DFT results

formula  case  functional  remark  result
the gas-phase dissociative electron attachment e⁻ + AlF2(NH2) → AlF(NH2)⁻ + F  -  PBE0-D3(BJ)//ωB97X-D3(BJ)  not checked against measurements  thermochemical threshold energy at 0 K 5.15 eV
the reaction Al(N(CH3)2)(CH3)* → Al(CH3)* + N(CH3)2* on Al-terminated Al3Ti(110)  -  r2SCAN+rVV10//rev-vdW-DF2  the same calculation in rev-vdW-DF2 missed its lab check  activation barrier from the adsorbed reactant 0.85 eV
reaction NO* → N* + O* on N-terminated ε-TaN(10-11)  -  r2SCAN+rVV10//rev-vdW-DF2  the same calculation in rev-vdW-DF2 missed its lab check  activation barrier from the adsorbed reactant 0.28 eV
gas-phase reaction GaEt3 + H2O → GaEt2(OH) + C2H6  -  ωB97M-V//PBE0-D3(BJ)  not checked against measurements; the barrier from the reactants' complex may be much higher  activation enthalpy at 298 K (one step, from separated reactants) 42.7 kJ/mol; Gibbs energy of activation at 298 K and 1 bar (one step, from separated reactants) 89 kJ/mol; Gibbs energy of activation at 500 K and 1 bar (one step, from separated reactants) 120 kJ/mol; Gibbs energy of activation at 700 K and 1 bar (one step, from separated reactants) 150 kJ/mol
amorphous In-Ga-Zn oxide (In:Ga:Zn = 5:1:6)  O atom (bonded to 1 In and 3 Zn at 1.95 to 2.20 Å), defect-free, quenched sample 4  r2SCAN with semicore states  such values missed their lab check; a learned potential made the glass  quadrupole coupling C_Q of ¹⁷O 3.94 MHz
gaseous GeCl3(NH2)  name: aminotrichlorogermane  binary-encounter-Bethe (BEB) theory on Hartree-Fock orbitals with an ωB97M-V threshold  not checked against measurements  total electron-impact ionization cross section at 100 eV 13.5 Å²; total electron-impact ionization cross section at 200 eV 10.6 Å²; total electron-impact ionization cross section at 500 eV 6.10 Å²; total electron-impact ionization cross section at 1000 eV 3.67 Å²
a-InGaZnO (In:Ga:Zn = 1:3:2)  O atom (bonded to 2 Ga and 1 Zn; 2.96 Å from the defect) at an O vacancy (charge 0; the missing O was bonded to 3 Ga; nearest metals Ga at 1.4 Å, Ga at 1.6 Å, Ga at 3.3 Å, Zn at 3.3 Å and Zn at 3.3 Å)  DFT (r2SCAN)  such values missed their lab check; a learned potential made the glass  quadrupole coupling C_Q of ¹⁷O 5.36 MHz; field-gradient asymmetry η 0.52
bare Ir(111) slab  surface Ir atom (bonded to 9 Ir, and to 2 C of the adsorbate; level with the adsorbate-free surface's top heavy atom; one of 2 alike) beside intact adsorbed benzotriazole, coverage 0.98 per nm²  RPBE ΔSCF on r2SCAN+rVV10 geometries  its lab check passed, but had no case like this  core-level Ir 4f7/2 binding energy (from the Fermi level, calibrated to one measured line) 60.51 eV; core-level Ir 4f7/2 binding-energy shift (relative to the substrate's own line) -0.30 eV